Relaxed structures from a DFT study of S on Sb's site at the Sb core of the 30° Shockley partial in AlSb (F-43m)

They can include metastable forms and reference structures, such as a clean host or a free molecule. Learned potentials proposed many of the starting structures, and made any amorphous part.

The defect in the dipole's cell (Al288SSb287, charge -1), relaxed in r2SCAN:
576
Lattice="23.3494 -21.4254 1.0394 22.1577 21.4254 -0.9375 0 0 17.4789" pbc="T T T"
Sb 13.613 10.241 -0.401
Al 16.153 11.126 -0.263
Al 31.298 11.179 -0.323
Sb 18.716 6.671 -0.212
Sb 26.312 6.678 -0.178
Al 21.248 7.558 -0.176
Al 28.826 7.573 -0.236
Sb 21.231 10.235 -0.189
Sb 28.797 10.248 -0.237
Al 23.758 11.129 -0.182
Sb 16.185 13.809 -0.234
Al 18.725 14.696 -0.155
Al 26.296 14.705 -0.17
Al 18.772 3.995 -0.14
Al 26.382 4.003 -0.119
Sb 23.773 13.806 -0.142
Sb 18.796 17.373 -0.062
Sb 26.342 17.38 -0.085
Al 16.381 0.436 0.048
Al 23.997 0.436 0.032
Al 21.337 18.279 -0.035
Sb 13.864 -0.476 0.142
Al 14.085 -3.138 0.308
Al 29.268 -3.118 0.252
Sb 31.913 -7.564 0.421
Sb 34.465 -3.91 0.417
Al 11.625 -6.653 0.52
Al 34.445 -6.616 0.524
Sb 11.579 -3.97 0.559
Sb 9.132 -7.584 0.658
Al 6.704 -3.138 0.801
Al 37.027 -3.065 0.912
Sb 6.965 -0.466 0.91
Al 4.448 0.449 1.012
Sb 44.898 -0.465 1.161
Al 42.401 0.448 1.231
Sb 4.644 3.122 1.313
Sb 37.194 -0.404 1.369
Al 7.214 3.964 1.375
Sb 7.254 6.658 1.475
Al 37.577 4.084 1.617
Sb 37.617 6.747 1.655
Al 9.795 7.54 1.695
Sb 12.404 3.033 1.838
Sb 35.07 3.261 1.81
Al 32.584 7.632 1.805
Sb 32.565 10.293 1.832
Al 12.344 11.166 1.759
Sb 14.899 6.659 1.872
Sb 30.092 6.685 1.939
Sb 17.427 10.237 1.935
Al 14.931 3.972 1.962
Al 30.155 4.008 2.004
Sb 22.522 6.671 2.016
Al 17.434 7.556 1.96
Al 25.044 7.56 2.008
Sb 25.015 10.234 1.999
Al 19.961 11.126 1.993
Al 27.534 11.127 1.959
Sb 19.983 13.805 2.032
Sb 27.532 13.798 2.002
Sb 32.739 -0.452 2.12
Sb 20.065 3.111 2.062
Sb 27.65 3.109 2.069
Al 22.588 3.996 2.078
Al 22.513 14.701 2.05
Sb 22.573 17.378 2.142
Al 25.101 18.29 2.119
Sb 17.703 -0.455 2.231
Sb 25.297 -0.459 2.215
Al 20.211 0.44 2.208
Al 27.808 0.436 2.179
Sb 20.404 -18.297 2.396
Al 22.927 -17.395 2.358
Sb 22.994 -14.718 2.442
Al 22.988 -6.688 2.448
Sb 22.925 -4.015 2.372
Al 17.857 -3.124 2.392
Al 25.446 -3.13 2.378
Al 12.579 0.378 2.354
Al 17.971 -13.803 2.506
Al 25.523 -13.827 2.45
Sb 17.975 -11.133 2.533
Sb 25.548 -11.149 2.482
Al 28.082 -10.267 2.529
Al 20.492 -10.248 2.484
Sb 20.468 -7.575 2.464
Sb 28.073 -7.587 2.5
Al 15.414 -6.697 2.542
Sb 15.36 -4.029 2.484
Sb 30.564 -4.012 2.479
Al 33.09 -3.077 2.532
Al 30.605 -6.69 2.58
Al 35.054 0.721 2.619
Sb 33.167 -11.186 2.686
Al 12.925 -10.251 2.651
Sb 12.902 -7.583 2.667
Sb 35.717 -7.559 2.74
Al 10.392 -3.101 2.843
Al 7.885 -6.724 2.872
Al 38.266 -6.703 2.98
Sb 7.91 -4.067 2.957
Sb 38.326 -4.022 3.071
Al 40.89 -3.144 3.17
Sb 3.138 -0.451 3.183
Al 8.141 0.444 3.175
Al 0.63 0.452 3.267
Sb 41.151 -0.473 3.397
Al 38.654 0.402 3.505
Sb 10.48 -0.584 3.621
Sb 8.462 3.098 3.59
Sb 38.801 3.105 3.751
Al 11.047 3.903 3.942
Sb 11.066 6.611 3.914
Al 36.361 7.629 3.855
Al 33.866 4.185 4.005
Sb 33.825 6.824 3.996
Al 13.6 7.546 4.029
Sb 13.611 10.244 3.971
Al 31.305 11.137 4.045
Al 28.828 7.566 4.13
Sb 28.794 10.235 4.131
Al 16.15 11.133 4.109
Sb 16.175 13.819 4.14
Sb 16.262 3.097 4.174
Sb 31.423 3.11 4.176
Al 18.784 4 4.232
Al 26.379 3.995 4.247
Sb 18.723 6.675 4.158
Sb 26.313 6.669 4.189
Al 21.252 7.56 4.195
Sb 21.229 10.235 4.18
Al 23.754 11.126 4.187
Sb 23.763 13.801 4.227
Al 18.717 14.7 4.219
Al 26.283 14.699 4.198
Al 31.517 0.413 4.328
Sb 23.867 3.105 4.272
Sb 18.776 17.377 4.319
Sb 26.326 17.374 4.285
Al 21.315 18.284 4.338
Sb 21.514 -0.454 4.397
Sb 29.017 -0.46 4.41
Al 16.502 0.432 4.443
Al 24.022 0.434 4.386
Sb 24.177 -18.294 4.533
Al 26.717 -17.397 4.542
Al 21.651 -3.124 4.545
Sb 14.025 -0.479 4.507
Al 19.146 -17.399 4.597
Sb 26.787 -14.718 4.633
Al 21.732 -13.824 4.634
Sb 24.257 -7.581 4.642
Al 19.202 -6.689 4.649
Sb 19.142 -4.017 4.575
Sb 26.728 -4.025 4.587
Al 29.254 -3.123 4.629
Sb 19.213 -14.719 4.674
Al 29.333 -13.847 4.695
Sb 29.363 -11.157 4.723
Sb 21.749 -11.146 4.666
Al 16.715 -10.251 4.728
Al 24.275 -10.258 4.663
Sb 16.691 -7.584 4.713
Al 26.787 -6.7 4.67
Al 14.111 -3.149 4.684
Sb 14.202 -11.138 4.812
Al 31.901 -10.258 4.846
Sb 31.916 -7.56 4.79
Sb 34.483 -3.907 4.781
Al 11.67 -6.78 4.911
Al 34.451 -6.615 4.889
Sb 11.651 -4.137 4.934
Sb 9.143 -7.629 5.025
Al 6.681 -3.132 5.155
Al 35.113 0.721 5.235
Al 37.067 -3.098 5.26
Sb 6.795 -0.447 5.306
Al 4.328 0.468 5.421
Sb 44.846 -0.458 5.54
Al 42.341 0.447 5.629
Sb 37.429 -0.47 5.717
Sb 4.614 3.136 5.693
Al 7.176 4.013 5.757
Sb 7.239 6.693 5.862
Al 37.603 4.09 5.954
Sb 37.622 6.753 6.022
Sb 35.113 3.239 6.134
Al 9.791 7.544 6.061
Al 12.342 11.172 6.129
Sb 12.393 3.02 6.188
Sb 14.894 6.649 6.236
Al 32.576 7.627 6.212
Sb 32.566 10.282 6.221
Al 14.931 3.959 6.319
Al 30.143 4.006 6.343
Sb 30.084 6.681 6.31
Al 17.43 7.55 6.327
Sb 17.423 10.232 6.302
Al 27.529 11.112 6.327
Sb 20.082 3.113 6.432
Sb 27.639 3.106 6.439
Al 22.599 3.998 6.449
Sb 22.527 6.671 6.385
Al 25.047 7.555 6.375
Sb 25.011 10.228 6.367
Al 19.958 11.12 6.362
Sb 19.977 13.797 6.399
Sb 27.519 13.78 6.367
Al 22.505 14.694 6.419
Sb 32.957 -0.391 6.473
Sb 22.556 17.37 6.507
Al 25.077 18.283 6.482
Sb 17.803 -0.463 6.614
Sb 25.26 -0.464 6.604
Al 20.285 0.444 6.586
Al 27.761 0.433 6.579
Al 22.912 -17.392 6.728
Sb 22.92 -4.017 6.747
Al 12.656 0.37 6.656
Sb 20.387 -18.297 6.769
Sb 22.988 -14.715 6.811
Al 25.519 -13.821 6.819
Sb 20.465 -7.575 6.839
Al 22.985 -6.691 6.821
Sb 15.397 -4.05 6.845
Sb 30.588 -3.989 6.844
Al 17.89 -3.134 6.763
Al 25.441 -3.133 6.752
Al 17.977 -13.801 6.874
Sb 17.975 -11.132 6.907
Sb 25.548 -11.142 6.85
Al 28.084 -10.261 6.897
Al 20.492 -10.247 6.856
Sb 28.082 -7.578 6.868
Al 15.436 -6.718 6.913
Al 30.617 -6.674 6.948
Al 33.121 -3.041 6.889
Al 12.947 -10.322 7.032
Sb 12.952 -7.678 7.046
Sb 33.166 -11.182 7.057
Sb 35.712 -7.555 7.114
Al 7.872 -6.76 7.222
Al 10.398 -3.312 7.158
Sb 7.871 -4.102 7.307
Al 38.26 -6.697 7.362
Sb 38.308 -4.014 7.469
Al 7.983 0.468 7.536
Al 40.869 -3.131 7.554
Sb 3.057 -0.459 7.572
Al 0.582 0.46 7.64
Sb 10.366 -0.68 7.674
Sb 41.067 -0.453 7.816
Sb 8.46 3.097 7.948
Al 38.559 0.479 7.962
Sb 38.783 3.157 8.137
Al 36.365 7.606 8.24
Al 11.058 3.9 8.303
Sb 11.064 6.607 8.278
Sb 13.61 10.242 8.337
Al 33.864 4.058 8.351
Sb 33.851 6.728 8.36
Al 13.6 7.544 8.392
Al 31.295 11.144 8.413
Sb 16.27 3.104 8.535
Sb 31.387 3.134 8.537
Sb 18.726 6.678 8.525
Al 28.823 7.556 8.505
Sb 28.791 10.227 8.501
Al 16.151 11.126 8.477
Sb 16.181 13.809 8.507
Al 31.6 0.471 8.617
Sb 23.868 3.105 8.648
Al 18.791 4.004 8.595
Al 26.381 3.997 8.622
Sb 26.308 6.669 8.563
Al 21.254 7.561 8.563
Sb 21.228 10.235 8.55
Al 23.753 11.123 8.557
Sb 23.757 13.798 8.596
Al 18.721 14.695 8.587
Al 26.276 14.691 8.563
Sb 26.305 17.365 8.645
Sb 29.089 -0.451 8.746
Sb 18.786 17.372 8.681
Al 21.323 18.28 8.711
Sb 14.09 -0.488 8.803
Sb 21.504 -0.455 8.808
Al 16.549 0.443 8.774
Al 24.008 0.433 8.784
Sb 24.161 -18.288 8.904
Al 26.696 -17.381 8.915
Al 21.652 -3.127 8.925
Al 19.146 -17.392 8.976
Sb 19.211 -14.713 9.049
Sb 26.778 -14.706 9.007
Al 21.732 -13.822 9.007
Sb 21.752 -11.144 9.038
Al 24.277 -10.256 9.035
Sb 24.262 -7.579 9.013
Al 19.201 -6.693 9.03
Al 26.792 -6.696 9.039
Sb 19.144 -4.02 8.961
Sb 26.737 -4.018 8.956
Al 14.139 -3.162 9.025
Al 29.266 -3.118 8.993
Al 29.322 -13.83 9.079
Sb 29.358 -11.146 9.1
Al 16.711 -10.26 9.106
Sb 16.69 -7.59 9.1
Sb 14.199 -11.155 9.219
Al 31.899 -10.257 9.217
Sb 31.912 -7.561 9.161
Al 11.688 -6.861 9.248
Sb 11.71 -4.234 9.248
Sb 34.466 -3.908 9.157
Al 34.445 -6.614 9.264
Sb 9.138 -7.629 9.384
Al 6.655 -3.15 9.508
Al 37.029 -3.063 9.652
Sb 6.701 -0.46 9.674
Al 4.253 0.481 9.787
Sb 44.876 -0.464 9.93
Al 42.385 0.448 9.985
Sb 37.202 -0.402 10.109
Sb 4.606 3.14 10.056
Al 7.178 3.999 10.125
Sb 7.238 6.681 10.233
Al 37.579 4.083 10.365
Sb 37.618 6.746 10.413
Al 9.791 7.534 10.431
Al 32.584 7.626 10.549
Al 12.343 11.165 10.499
Sb 12.433 3.059 10.551
Sb 35.071 3.262 10.553
Sb 14.907 6.674 10.602
Sb 32.566 10.287 10.578
Sb 10.415 -0.673 10.656
Al 14.958 3.993 10.681
Al 30.155 4.006 10.746
Sb 30.092 6.683 10.683
Al 17.442 7.563 10.696
Al 25.043 7.557 10.748
Sb 17.429 10.242 10.675
Sb 25.013 10.23 10.738
Al 19.962 11.128 10.734
Al 27.532 11.118 10.694
Sb 27.526 13.788 10.729
Sb 20.068 3.111 10.806
Sb 27.649 3.109 10.812
Al 22.59 3.996 10.82
Sb 22.522 6.67 10.757
Sb 19.981 13.806 10.774
Al 22.511 14.699 10.793
Sb 32.742 -0.451 10.86
Al 12.802 0.42 10.934
Al 27.808 0.436 10.926
Sb 22.565 17.375 10.884
Al 25.09 18.284 10.857
Sb 17.719 -0.454 11.021
Sb 25.297 -0.459 10.97
Al 20.225 0.442 10.979
Sb 20.395 -18.297 11.14
Al 22.916 -17.39 11.105
Sb 22.927 -4.016 11.122
Al 17.876 -3.125 11.139
Al 25.448 -3.131 11.123
Sb 22.989 -14.714 11.185
Al 25.518 -13.822 11.198
Sb 25.545 -11.145 11.225
Al 20.493 -10.249 11.23
Sb 20.47 -7.576 11.215
Sb 28.072 -7.586 11.243
Al 22.99 -6.69 11.193
Sb 15.38 -4.035 11.222
Sb 30.563 -4.011 11.22
Al 17.973 -13.804 11.252
Sb 17.976 -11.134 11.284
Al 28.08 -10.265 11.277
Al 15.421 -6.705 11.288
Al 30.605 -6.689 11.321
Al 33.09 -3.076 11.272
Sb 33.166 -11.19 11.426
Al 12.934 -10.278 11.425
Al 10.405 -3.259 11.35
Al 35.058 0.721 11.358
Sb 12.92 -7.617 11.463
Sb 35.716 -7.56 11.481
Al 7.879 -6.749 11.582
Sb 7.894 -4.089 11.643
Al 38.265 -6.704 11.722
Al 8.18 0.43 11.739
Sb 38.325 -4.023 11.813
Al 40.889 -3.146 11.917
Sb 3.096 -0.46 11.989
Al 0.601 0.454 12.048
Sb 41.149 -0.476 12.154
Al 38.653 0.398 12.254
Sb 8.499 3.064 12.289
Sb 38.802 3.099 12.497
Sb 11.072 6.602 12.648
Al 36.36 7.637 12.615
Al 11.069 3.893 12.669
Al 33.868 4.187 12.748
Sb 33.826 6.828 12.742
Sb 13.611 10.24 12.71
Al 13.604 7.541 12.765
Al 16.15 11.131 12.85
Al 31.309 11.156 12.783
Sb 16.244 3.104 12.91
Sb 31.425 3.112 12.918
Sb 18.718 6.671 12.897
Sb 26.316 6.675 12.931
Al 21.249 7.558 12.935
Al 28.83 7.576 12.872
Sb 21.231 10.235 12.92
Sb 28.798 10.249 12.871
Al 23.758 11.128 12.928
Sb 16.176 13.817 12.882
Al 26.296 14.701 12.932
Sb 23.866 3.108 13.015
Al 18.777 3.996 12.971
Al 26.379 3.999 12.99
Sb 23.773 13.804 12.965
Al 18.718 14.697 12.963
Sb 26.346 17.377 13.009
Al 24.016 0.436 13.141
Al 31.521 0.415 13.07
Sb 18.781 17.375 13.064
Al 21.322 18.28 13.087
Sb 13.871 -0.475 13.246
Sb 21.504 -0.452 13.169
Sb 29.022 -0.459 13.152
Al 16.393 0.44 13.174
Sb 24.17 -18.292 13.28
Al 19.145 -17.4 13.343
Al 26.711 -17.392 13.295
Sb 19.136 -4.013 13.333
Sb 26.731 -4.024 13.33
Al 21.647 -3.123 13.295
Sb 19.214 -14.721 13.419
Sb 26.784 -14.715 13.383
Al 21.732 -13.825 13.38
Sb 21.752 -11.147 13.41
Al 24.276 -10.258 13.408
Sb 24.26 -7.582 13.386
Al 19.2 -6.685 13.399
Al 26.789 -6.698 13.413
Al 14.101 -3.139 13.39
Al 29.256 -3.122 13.371
Al 29.331 -13.848 13.458
Sb 29.363 -11.159 13.473
Al 16.713 -10.243 13.477
Sb 16.686 -7.574 13.47
Sb 31.916 -7.563 13.529
Sb 34.482 -3.91 13.521
Sb 14.2 -11.127 13.594
Al 31.901 -10.261 13.587
Al 11.63 -6.67 13.63
Al 34.45 -6.617 13.63
Sb 11.592 -3.979 13.624
Sb 9.136 -7.602 13.756
Al 6.709 -3.145 13.864
Al 37.065 -3.101 14.002
Sb 6.993 -0.472 13.99
Al 35.112 0.72 13.975
Al 4.469 0.449 14.132
Sb 44.845 -0.463 14.318
Al 42.341 0.446 14.388
Sb 4.654 3.122 14.421
Sb 37.423 -0.474 14.461
Al 7.23 3.952 14.497
Sb 7.26 6.647 14.603
Al 37.603 4.086 14.698
Sb 37.627 6.747 14.767
Al 9.799 7.535 14.8
Sb 12.353 2.981 14.945
Sb 35.113 3.238 14.875
Al 12.344 11.166 14.869
Sb 14.879 6.628 14.977
Al 32.579 7.647 14.953
Sb 17.421 10.222 15.042
Sb 32.563 10.307 14.964
Al 14.907 3.931 15.063
Al 30.146 4.016 15.083
Sb 22.527 6.674 15.126
Sb 30.088 6.694 15.051
Al 17.419 7.537 15.067
Al 25.05 7.567 15.115
Sb 25.025 10.244 15.107
Al 19.957 11.116 15.102
Al 27.545 11.144 15.067
Sb 19.986 13.796 15.139
Sb 27.551 13.822 15.105
Sb 32.959 -0.392 15.213
Sb 20.068 3.113 15.175
Sb 27.642 3.112 15.18
Al 22.592 3.999 15.19
Al 22.517 14.696 15.159
Sb 22.586 17.373 15.246
Al 25.118 18.283 15.221
Sb 25.269 -0.462 15.346
Al 20.205 0.442 15.329
Al 27.768 0.438 15.32
Sb 17.688 -0.449 15.364
Al 12.503 0.319 15.43
Sb 20.39 -18.299 15.513
Al 22.916 -17.395 15.476
Sb 22.922 -4.017 15.49
Al 17.852 -3.12 15.504
Al 25.442 -3.131 15.494
Sb 22.99 -14.718 15.556
Al 17.977 -13.8 15.616
Al 25.52 -13.824 15.568
Sb 17.977 -11.13 15.649
Sb 25.55 -11.145 15.594
Al 28.085 -10.259 15.643
Al 20.494 -10.247 15.598
Sb 20.468 -7.575 15.582
Sb 28.084 -7.577 15.61
Al 22.987 -6.69 15.562
Sb 15.347 -4.014 15.591
Sb 30.59 -3.991 15.584
Al 33.121 -3.042 15.63
Al 15.409 -6.685 15.654
Al 30.619 -6.675 15.688
Sb 33.168 -11.19 15.795
Al 12.919 -10.228 15.779
Sb 12.89 -7.552 15.801
Al 10.393 -3.026 15.85
S 10.402 -0.686 15.764
Sb 35.712 -7.559 15.853
Al 7.908 -6.695 15.963
Sb 7.92 -4.015 16.041
Al 38.26 -6.699 16.102
Sb 38.308 -4.017 16.209
Al 8.329 0.339 16.21
Al 40.869 -3.135 16.295
Sb 3.175 -0.46 16.296
Al 0.667 0.451 16.374
Sb 41.057 -0.457 16.562
Al 38.552 0.476 16.705
Sb 8.541 3.013 16.679
Sb 38.786 3.151 16.876
Sb 11.072 6.618 17.022
Al 36.359 7.624 16.967
Al 11.08 3.917 17.074
Al 33.864 4.062 17.089
Sb 33.85 6.734 17.096
Al 13.607 7.543 17.138
Sb 16.24 3.102 17.284
Sb 31.388 3.137 17.274
Al 31.603 0.473 17.356
Sb 23.868 3.109 17.385
Sb 21.488 -0.454 17.522
Sb 29.095 -0.45 17.484
Sb 24.189 -18.294 17.64
Al 19.147 -17.394 17.717
Al 26.73 -17.402 17.652
Sb 26.792 -14.723 17.744
Al 21.733 -13.823 17.748
Sb 19.125 -4.014 17.691
Sb 26.74 -4.017 17.694
Al 21.638 -3.125 17.658
Sb 19.213 -14.715 17.787
Al 29.336 -13.847 17.811
Sb 29.363 -11.159 17.834
Sb 21.755 -11.145 17.777
Al 24.279 -10.255 17.775
Al 16.706 -10.248 17.839
Sb 16.678 -7.577 17.828
Sb 24.265 -7.579 17.751
Al 19.192 -6.687 17.762
Al 26.794 -6.694 17.778
Sb 14.189 -11.131 17.934
Al 31.901 -10.261 17.954
